DFT results

compound	space group	case	method	E_surf [J/m2]
AcRhSi3	I4mm	(110) surface	r2SCAN meta-GGA	1.2
C15 CuBe2 (110)	-	-	DFT (PBE)	2.2
MgAu2 (211)	#139	-	r2SCAN meta-GGA	1.0
protactinium monocarbide (001)	#123	-	r²SCAN+rVV10	0.2
PtBe (10-12)	#194	-	DFT (PBE)	1.5
CaB4O7	Pmn21	(110) surface	r2SCAN meta-GGA	1.0
HfTiZnN (001)	#63	-	r2SCAN meta-GGA	1.9
KZrRh5As2 (001)	#123	-	DFT (PBE)	0.3
K2NiF4-type Ba2RuO4	I4/mmm	(001) surface	r²SCAN+rVV10	0.6
KInCl2 (111)	#63	-	r²SCAN+rVV10	0.2
BaPdHg (10-12)	#194	-	r2SCAN meta-GGA	0.5
Ca2NdMg4Ge4 (011)	#44	-	r2SCAN meta-GGA	0.8
β-MoB	Cmcm	(130) surface	r²SCAN+rVV10	3.1
HfZr2 (010)	#63	-	r2SCAN meta-GGA	1.9
AcInSi (112)	#74	-	r2SCAN meta-GGA	0.7
2H-cadmium iodide (01-12)	-	-	r²SCAN+rVV10	0.2